First-principles data

Crystal, Space group, Case, Functional, Remark, Result
decomposition of adsorbed CCC to adsorbed C2 and adsorbed atomic carbon on Si-terminated CoSi₂(111), -, -, r2SCAN+rVV10//rev-vdW-DF2, the same calculation in rev-vdW-DF2 missed its lab check; the surface itself rearranges, barrier height from the adsorbed reactant to the transition state 0.82 eV
Si-site-doped SiGe (F-43m) with 7.3×10²⁰ Al atoms per cm³ (3.12% of that sublattice), -, "ordered alloy, periodic dopants in charge state q = 0, undoped lattice parameters from r2SCAN, w/o SOC", r2SCAN, the same calculation in HSE06 missed its lab check, calculated doping-induced band gap change between the host-like band edges -0.046 eV
copper substituted for nickel at the (110) twin boundary in MnP-structured NiSi, -, solute concentration per unit boundary area: 1.47 nm⁻², LAK + Landauer transport, the same calculation in r2SCAN missed its lab check on pure metals' clean boundaries; may not be converged, segregation-induced change in GB specific resistance -0.040 fΩ m²; areal resistance 1.15 fΩ m²; mean electron reflection probability 40.7 %; Landauer conductance per unit area 0.3551 ×10¹⁵ S/m²
elementary step CH₂C* → CHC* + H* at the Hf/N-terminated (100) surface of HfN, -, -, RPBE//rev-vdW-DF2, the program warned about an electronic state, barrier height from the adsorbed reactant to the transition state 0.29 eV
monoclinic ZrO2, P21/c, "Ga on Zr's site, in its lowest form at each charge", r2SCAN, not checked against measurements, "min eig(P_ij), elastic dipole tensor, q = -1, E_F − E_VBM = 0 (positive for expansion) -10.1 eV; intermediate principal value of the elastic dipole tensor (positive = expansive) for charge state -1, Fermi level at the VBM -1.9 eV; most positive principal value of the elastic dipole tensor for charge state -1, Fermi level pinned at the VBM (positive for an expansive defect) 1.7 eV"
a-In–Ga–Zn–O with cation ratio In:Ga:Zn = 1:1:2, -, "O atom (neighbours Zn at 1.99 Å (which has 4 O), In at 2.09 Å (6 O), In at 2.10 Å (6 O), Zn at 2.11 Å (3 O); 2.53 Å from the defect) at interstitial H (charge -1; as H on metal; nearest metals Zn at 1.6 Å, Zn at 1.9 Å, Zn at 2.6 Å, Ga at 2.8 Å and Zn at 3.2 Å)", LAK on r2SCAN geometries, such values missed their lab check; a learned potential made the glass; usually not the lowest form at this charge, nuclear quadrupole coupling constant C_Q of ¹⁷O 1.55 MHz; EFG asymmetry parameter η 0.47
tetragonal PbTiO₃, P4mm, point defect Mg_Ti, r2SCAN with HSE06 band edges + a polaron self-interaction correction, such peaks were too low in GaN, emission peak energy for radiative electron capture in charge state -1 1.95 eV
aqueous oxidation of the Si-Si bond of SiH2(OH)-SiH2PH2 (a cluster model of phosphorus-doped silicon) by peracetic acid, -, "microsolvated by 3 additional H2O, c(etchant) = 1 mol/L, oxidation in multiple steps", PBE0-D3(BJ)/SMD//B3LYP-D4, this method missed its lab check; the change with temperature is unreliable, common logarithm of the transition-state theory (TST) rate per bond per second in 1 molar etchant at 80 °C 0.3
Mo, Im3̄m, "Mo-site Ru impurity at the edge dislocation (b = 1/2⟨111⟩), Burgers vector b = 1/2⟨111⟩, ξ = ⟨112⟩, glide on (110), linear defect density of 1 per 7.7 Å", RPBE on PBEsol geometries, the same calculation in r2SCAN missed its lab check in other metals, dislocation binding energy E_b (E_b > 0 means attraction) 0.86 eV
rutile GeO₂, P4₂/mnm, "point defect N_O, defects of charge -1 at 1×10²⁰ cm⁻³, 300 K, single-mode relaxation time approximation, no scattering by free electrons or holes", HSE06 (partly with r2SCAN force constants) + T-matrix and Boltzmann transport, the same calculation in r2SCAN missed its lab check on dopants that give free carriers; the defect's scattering is probably a little low, phonon frequency f_50 at 50% of the accumulated κ_ph 3.9 THz; phonon MFP Λ at κ_cum/κ_L = 50% 72 nm
Zn-covered Rh(111) surface (atomic Zn adlayer), -, periodic surface cell of 1.01 square nanometres, rev-vdW-DF2, lies above a mixture of thinner and denser layers in rev-vdW-DF2, "work function of the adsorbate-covered surface at 9.9 per nm² 4.54 eV; adsorbate Bader charge, averaged over the adlayer, at 9.9 adsorbates/nm² 0.18 e; work function of the adsorbate-covered surface at 11.9 per nm² 4.59 eV; adsorbate Bader charge, averaged over the adlayer, at 11.9 adsorbates/nm² 0.17 e; work function of the adsorbate-covered surface at 13.9 per nm² 4.63 eV; adsorbate Bader charge, averaged over the adlayer, at 13.9 adsorbates/nm² 0.16 e"
"CH₃ adsorbed on the hydroxylated (0001) surface of α-Al₂O₃, with 15.3 bridging OH groups per nm²", -, associative (non-dissociative) adsorption at 0.73 nm⁻², RPBE-D3//r2SCAN+rVV10, not checked against measurements, adsorption energy E_ads (negative = exothermic) -0.25 eV
"MeSH adsorbed on Ir(111), with a quarter layer of O in fcc hollows (2×2)", -, "coverage 0.98 per nm², intact", RPBE, not checked against measurements, adsorption energy E_ads (negative = exothermic) -0.77 eV
Si, -, "nearest-neighbor Au_Si–Cᵢ pair, charge -2, spin 1/2, about Cs symmetry, nucleus: Si with 1 C at 1.81 Å and 3 Si at 2.34 to 2.42 Å, 1.81 Å from the atom with the most spin", HSE06, the isotropic part lacks core polarization, isotropic hyperfine interaction with the ²⁹Si nucleus 29.5 MHz; axial component b of the ²⁹Si hyperfine tensor (A∥ = a + 2b) -0.65 MHz
clean (0001) surface of ruthenium, -, "(2,4-dimethylpentadienyl)(ethylcyclopentadienyl)ruthenium adsorbed on a full inhibitor layer of butanethiol (bound by BuSH → C4H9S* + ½ H2; 5.7 per nm²), less one molecule per cell,, 1.57 nm² periodic slab model", rev-vdW-DF2//r2SCAN+rVV10, not checked against measurements, non-dissociative adsorption energy (negative if bound) -0.55 eV
a-Al₂O₃ with Ru(0001) top and bottom electrodes, -, Al atom (bonded to 3 O at 1.74 to 1.86 Å and 3 Ru at 2.60 to 2.73 Å; 2.1 Å into the amorphous Al2O3 from the electrode's outer plane) in a stack, LAK ΔSCF on r2SCAN geometries, "atoms' shifts narrowly missed their lab check; one small model of the interface; the stack has a lower, rebuilt form; the oxide's binding energies are probably too high", "Al 2p core-electron binding energy (CEBE) from the Fermi level, with one-line calibration to experiment 73.33 eV"
Al(CH3CH(CH2)CH3)3 adsorbed on Al/Ni-terminated NiAl(110) precovered with 3.0 (Cp) per nm², -, periodic surface cell of 1.64 square nanometres, RPBE//rev-vdW-DF2, the same calculation in rev-vdW-DF2 missed its lab check on clean surfaces; it may split as it lands, E_ads (negative if bound) 0.47 eV
elementary step Al(CH₃)Cl* → Al(CH₃)* + Cl* at the Al/Sc-terminated (111) surface of Al₃Sc, -, -, rev-vdW-DF2, -, "d_TS(Al-Cl), breaking bond 3.18 Å; magnitude of the imaginary vibrational wavenumber at the saddle point, slab kept rigid 42 cm^-1; net Bader charge of the adsorbate at the transition state -0.43 e; ZPE correction to the forward barrier -0.02 eV"
Ge–H bond cleavage in Ge(OH)₃-H by H2O in aqueous solution, -, "3 additional explicit water molecules, pure water, associative mechanism", r2SCAN-D4/SMD//B3LYP-D4, this method missed its lab check; ωB97M-V's barriers for Ge and SiGe are far above those from measured etch rates, activation free energy at 25 °C (largest rise from the reactants or any earlier minimum) 116.0 kJ/mol; log10 of the reaction rate per bond in 1/s from the Eyring equation for pure water at 25 °C -7.5
F at the coincidence interface of W(110) with N-terminated TiN(111), -, "most stable site, one solute atom per 0.99 nm², matched at 14:13 surface cells, rotated by 0.8°, TiN strained by 0.8% and -2.2%", r2SCAN, "an idealized interface, with no sites tried inside the TiN", nearest W neighbor distance of the F solute 2.07 Å; nearest N neighbor distance of the F solute 2.59 Å; Bader charge of the F solute -0.75 e; volume of the Voronoi polyhedron around the F solute 14.1 Å³
the gas-phase dissociative ionization e⁻ + Al(iBu)2 → Al(iBu)⁺ + iBu + 2 e⁻, -, -, B2GP-PLYP-D3(BJ)//ωB97X-D3(BJ), not checked against measurements, thermochemical threshold E_th(0 K) 8.90 eV
α-cristobalite SiO₂(101) at a single-silanol coverage of 4.9 groups/nm², -, "etch step (*O)2SnF2 + HF(g) → (*O)SnF3···*OH (HF adding across the Sn-O back bond; once the site has reacted with 1 HF; Sn in place of the reacting Si atom; the site also has a dative bond to *OH), lateral cell size: 1.63 nm²", RPBE//r2SCAN+rVV10, not checked against measurements, E_ads = E(surface + reactant) − E(surface) − E(reactant) -0.21 eV; reaction energy from separated reactants to product -0.37 eV; energy change on forming the product from the separated reactants at the most favourable site identified -0.47 eV
oxygen vacancy in amorphous In–Ga–Zn–O (In:Ga:Zn = 3:2:1), -, realization no. 6 of the 174-atom cell, r2SCAN + transition-state theory, a learned potential made the glass; not checked against measurements, log₁₀(D / cm² s⁻¹) in charge state +2 at 100 °C -16.9; log₁₀(D / cm² s⁻¹) in charge state +2 at 200 °C -13.4; log₁₀(D / cm² s⁻¹) in charge state +2 at 300 °C -11.1; log₁₀(D / cm² s⁻¹) in charge state +2 at 400 °C -9.5
Mo₆₀Si₁₅N₂₅ (amorphous), -, prepared by the melt-quenching technique, PBEsol, a learned potential made the glass, d_min(Si–Si) 2.27 Å; minimum Si–N nearest-neighbour separation 1.76 Å; minimum Si–Mo nearest-neighbour separation 2.37 Å; d_min(N–N) 2.36 Å; minimum N–Mo nearest-neighbour separation 1.93 Å; d_min(Mo–Mo) 2.42 Å
pair of neutral V and Zr atoms in vacuum, -, "lowest state found, E(AB) − E(A) − E(B)", scalar-relativistic LDA, not checked against measurements, E_int at R = 1.2 Å 34.68 eV; E_int at R = 1.3 Å 18.36 eV; E_int at R = 1.4 Å 8.237 eV; E_int at R = 1.5 Å 2.175 eV; E_int at R = 1.6 Å -1.508 eV; E_int at R = 1.8 Å -4.512 eV
"hydroxylated monoclinic HfO₂(1̄11) surface (2.3 terminal OH/nm², 2.3 bridging OH/nm²)", -, "surface O atom (bonded to 2 H and Hf; donating an H bond to O; 0.1 Å above the adsorbate-free surface's top heavy atom) beside reacted HI (split into I (on Hf) and H (on O)), 0.76 nm⁻² coverage", HSE06 ΔSCF on r2SCAN+rVV10 geometries, "its lab check passed, but had no case like this; other products may be lower", O 1s XPS peak position on a binding-energy scale zeroed at the adsorbate-free surface's vacuum level and calibrated with one measured line 538.77 eV; O 1s binding energy shift relative to the substrate peak 3.57 eV
clean (101) facet of anatase-phase TiO₂, -, "ordered monolayer of the carboxylic acid C11H5F17O2 (R-COOH → RCOO* + H*, R = 1H,1H,2H,2H-perfluorodecyl, H* on a surface anion)", BEEF-vdW on rev-vdW-DF2 geometries, "not checked against measurements; a small difference, which magnifies errors", energy change per molecule added on taking the packing density from 2.07 to 2.58 per nm² (negative if energy is released) -1.9 eV; energy change per molecule added on taking the packing density from 2.58 to 3.45 per nm² (negative if energy is released) -1.9 eV
β-Si3N4(0001) with 6.0 OH and 6.0 NH per nm², -, "reaction O-[C3H9Si]* + MoCl5 → O-MoCl4* + [C3H9Si]Cl at a full inhibitor layer of (dimethylamino)trimethylsilane (bound by SiMe3(NMe2) + H* → SiC3H9* + C2H7N; 2.0 per nm²), less one molecule per cell,, 1.50 nm² cell", r2SCAN+rVV10, an unconfirmed saddle; the slab has a lower form, transition-state Si–Cl distance (reacting atoms) 2.24 Å; transition-state Mo–O distance (reacting atoms) 5.67 Å; transition-state Si–O distance (reacting atoms) 2.84 Å; transition-state Mo–Cl distance (reacting atoms) 2.62 Å
boron-doped wurtzite GaN (8.33% of cation sites), -, "(0001) thin film under +2% biaxial strain, one quasirandom Ga₄₄B₄N₄₈ supercell, monodomain state", LDA, the same calculation in r2SCAN+rVV10 missed its lab check, "effective d33 of a film clamped by its substrate, along the film normal 2.52 pm/V"
ordered Hf₀.₅Zr₀.₅O₂, Pc, "point defect La_Hf, polar orthorhombic phase, Hf and Zr in alternate (001) planes, charge 0, spin 1/2, about C1 symmetry, nucleus: Hf with 7 O at 2.09 to 2.20 Å, 2.13 Å from the atom with the most spin", DD-PBE0 on HSE06 geometries, "a lower, rearranged state exists; the defect's images may have set the spin's place", Voronoi atomic spin population ρ -0.007 electrons
4H-SiC, -, "point defect Nᵢ, 4H polytype, charge 0, Cs symmetry, local vibrational mode: the 2nd highest of 4, mostly of atoms other than the defect's N", RPBE at r2SCAN's lattice, -, harmonic frequency 1031 cm^-1
pair of neutral Ru and I atoms in vacuum, -, "lowest-lying state found, classical elastic scattering, repulsive part of the interaction, vs. relative kinetic energy", scalar-relativistic PBE0, not checked against measurements, transport cross section at 100 eV 5.44 Å²; transport cross section at 300 eV 3.53 Å²; transport cross section at 1000 eV 1.96 Å²; transport cross section at 3000 eV 1.07 Å²